Simulation summary

| compound | system | theory | remark | initial-state part of the Si 2p shift (relative to the same atom without the defect) [eV] | final-state (screening) part of the Si 2p shift (relative to the same atom without the defect) [eV] |
|---|---|---|---|---|---|
| pseudomorphic Si0.5Ge0.5 on Si(001) | Si atom (bonded to 2 Si at 2.33 to 2.36 Å and 2 Ge at 2.39 to 2.43 Å; 3.9 Å from the defect's centre; 4.9 Å into the Si0.5Ge0.5 from the interface) at a Si vacancy (charge -1; spin moment 1 μB; 7.7 Å into the Si0.5Ge0.5 from the interface) in a stack | PBEsol ΔSCF on HSE06 geometries | atoms' shifts narrowly missed their lab check; one small model of the interface; the frozen core made Si's shifts 12% too large in test molecules | -0.26 | -0.09 |